When Na_ad on free-standing ML InSe is calculated with HSE06 (remark: depends on the cell's size; not checked against measurements), the binding energy of the free neutral atom to the sheet (positive if bound) is 1.32 eV.
We ran HSE06 on an adatom of Mo on the S face on free-standing monolayer MoSSe (Janus 2H) (remark: the same atoms are lower as another defect; not checked against measurements) and found that its binding energy of the free neutral atom to the sheet (positive if bound) is 0.91 eV.
We ran HSE06 on O adatom on a freestanding 2H-WS₂ monolayer (remark: not checked against measurements) and found that its binding energy of the free neutral atom to the sheet (positive if bound) is 2.90 eV.
When free-standing single layer of 1T-ZrS₂ with one adsorbed chlorine atom is calculated with r²SCAN+rVV10 (remark: not checked against measurements), the binding energy of the free neutral atom to the sheet (positive if bound) is 0.93 eV.
When free-standing single layer of 1T-SnS₂ with one adsorbed carbon atom is calculated with HSE06 (remark: the same atoms are lower as another defect; not checked against measurements), the binding energy of the free neutral atom to the sheet (positive if bound) is 3.11 eV.
When Li adatom on a freestanding 2H-MoS₂ monolayer is calculated with r²SCAN+rVV10 (remark: depends on the cell's size; a carrier spreads over the cell; not checked against measurements), the binding energy of the free neutral atom to the sheet (positive if bound) is 2.00 eV.
When Bi_ad on free-standing ML GaS is calculated with rev-vdW-DF2 (remark: not checked against measurements), the binding energy of the free neutral atom to the sheet (positive if bound) is 0.25 eV.
We ran HSE06 on interstitial Mn inside the layer in free-standing monolayer 2H-WSe2 (remark: the same atoms are lower as another defect; not checked against measurements) and found that its binding energy of the free neutral atom to the sheet (positive if bound) is -1.62 eV.